Simulation summary

In2GaAlN4 [Pm], neutral N vacancy (VN) (next to 1 Ga and 3 In), 32-atom simulation cell, with respect to the elemental phases | PBE+D4 (remark: doubtful: it includes the strain energy of another functional's geometry) | formation enthalpy 1.9 eV
Ge5Si3 [P3m1], neutral Si vacancy (VSi) (site 3 of 3), 32-atom cell, Si-rich growth conditions | MACE-MPA-0 (machine-learned potential) | formation enthalpy 2.0 eV
Pb4C3Ge [P-4m2], neutral Pb vacancy (VPb) (next to 4 C), 32-atom simulation cell, with respect to the elemental phases | rev-vdW-DF2 (remark: doubtful: it includes the strain energy of another functional's geometry) | formation enthalpy 3.8 eV
marcasite FeTe2 [Pnnm], neutral Li interstitial (Li(i)), 24-atom cell, Te-rich growth conditions | r²SCAN | formation enthalpy 0.4 eV
SiGe [Cm], neutral Si-on-Ge antisite (site 1 of 6), 36-atom cell, Si-rich | r²SCAN (remark: doubtful: it includes the strain energy of another functional's geometry) | formation enthalpy 0.3 eV
willemite-II Si3N4, neutral N vacancy (VN), 28-atom cell, N-rich growth conditions | LDA | formation enthalpy 5.9 eV
Ga3AlN2As2 [Cmm2], neutral Ga on the Al site (GaAl), 32-atom simulation cell, with respect to the elemental phases | PET-OMAD-S (machine-learned potential) | formation enthalpy 0.9 eV
rock-salt ZrN [Fm-3m], neutral N vacancy, 32-atom cell, Zr-rich | SevenNet-l3i5 (machine-learned potential) | formation enthalpy -0.4 eV
bcc V, neutral C interstitial (C(i)), 32-atom simulation cell, with respect to the elemental phases | PBE (remark: doubtful) | formation enthalpy -1.0 eV
Ti3CN2 [P21/m], neutral C vacancy, 24-atom cell, from the pure elements | revTPSS (remark: doubtful: it includes the strain energy of another functional's geometry) | formation enthalpy 1.3 eV
InGaNAs [P3m1], neutral Ga self-interstitial (Ga(i)), 36-atom simulation cell, with respect to the elemental phases | PBEsol | formation enthalpy 2.0 eV
Zr2NbMoN4 [Pmm2], neutral Zr on the Nb site (ZrNb), 32-atom simulation cell, with respect to the elemental phases | PBE (remark: doubtful: it includes the strain energy of another functional's geometry) | formation enthalpy -1.0 eV
EuO [Fm-3m], neutral O vacancy (VO), 32-atom cell, O-rich growth conditions | MACE-MPA-0 (machine-learned potential) | formation enthalpy 6.3 eV
MoAs2 [I4/mmm], neutral B interstitial (B(i)), 27-atom cell, As-rich growth conditions | PBE+D3(BJ) | formation enthalpy 3.8 eV
Fe2B [I4/mcm], neutral Fe vacancy, 24-atom cell, Fe-rich | MACE-MPA-0 (machine-learned potential) | formation enthalpy 2.0 eV
rocksalt HfN, neutral N self-interstitial (N(i)), 32-atom cell, N-rich growth conditions | PET-MAD-S 1.6 (machine-learned potential) | formation enthalpy 3.1 eV
defect chalcopyrite CdGa2Se4, neutral Cd vacancy (VCd), 35-atom simulation cell, with respect to the elemental phases | SevenNet-l3i5 (machine-learned potential) | formation enthalpy 2.6 eV
RuIr [R-3m], neutral Ir vacancy, 32-atom cell, Ru-rich | PBE | formation enthalpy 2.6 eV
Pd6Si2Ge [P3], neutral Si vacancy (VSi) (site 1 of 2), 27-atom simulation cell, with respect to the elemental phases | LDA (remark: doubtful: it includes the strain energy of another functional's geometry) | formation enthalpy 3.3 eV
HgCdSeTe [R3m], neutral Hg on the Se site (HgSe), 28-atom simulation cell, with respect to the elemental phases | PET-OMAD-S (machine-learned potential) | formation enthalpy 2.3 eV
Ti5Ge3 [P63/mcm], neutral Ge vacancy (VGe), 32-atom cell, Ge-rich growth conditions | r²SCAN | formation enthalpy 4.1 eV
SiGe3N4O2 [P1], neutral N vacancy (VN) (site 1 of 4), 30-atom simulation cell, with respect to the elemental phases | PBEsol (remark: doubtful) | formation enthalpy 3.8 eV
Mo2S2SeTe [P3m1], neutral Mo on the Te site (MoTe), 24-atom simulation cell, with respect to the elemental phases | SevenNet-l3i5 (machine-learned potential) (remark: doubtful: it includes the strain energy of another functional's geometry) | formation enthalpy 2.9 eV
tetragonal Sr2MgMoO6, neutral Sr on the Mg site (SrMg), 40-atom simulation cell, with respect to the elemental phases | PBE (remark: doubtful) | formation enthalpy 2.3 eV
ScSbSeTe2 [R3m], neutral Te vacancy (next to 3 Sc), under -1% of biaxial strain in the (0001) plane (on the ordered crystal's own axes), 35-atom cell, from the pure elements | LDA (remark: doubtful: it includes the strain energy of another functional's geometry) | formation enthalpy 2.7 eV
WB4 [Immm], neutral B vacancy, under +1.5% of biaxial strain in the (001) plane, 40-atom cell, W-rich | PET-MAD-S 1.6 (machine-learned potential) | formation enthalpy 1.9 eV
CdZnO2 [Pmm2], neutral Cd vacancy (VCd), biaxially strained by +1% in the (100) plane (ordered-cell indices), supercell of 32 atoms, chemical potentials of the pure elements | SevenNet-l3i5 (machine-learned potential) | formation enthalpy 4.0 eV
Na3Li3CdBr8 [C2/m], neutral Li vacancy (VLi) (site 2 of 2), 30-atom simulation cell, with respect to the elemental phases | PBEsol+D3(BJ) | formation enthalpy 4.3 eV
alpha-HfNBr, neutral N on the Br site (NBr), 24-atom simulation cell, with respect to the elemental phases | PBE+D3(BJ) | formation enthalpy 5.4 eV
RuNbO4 [Cmmm], neutral Ru vacancy (VRu), 24-atom simulation cell, with respect to the elemental phases | PBE (remark: doubtful: it includes the strain energy of another functional's geometry) | formation enthalpy 0.6 eV
SiO2 [P1], neutral O vacancy (VO) (site 4 of 8), 24-atom cell, O-rich growth conditions | SevenNet-0 (machine-learned potential) | formation enthalpy 5.7 eV
CsAlBr4 [Pnma], neutral Br vacancy (VBr) (site 2 of 3), 24-atom simulation cell, with respect to the elemental phases | PBE+D4 (remark: doubtful: it includes the strain energy of another functional's geometry) | formation enthalpy 3.5 eV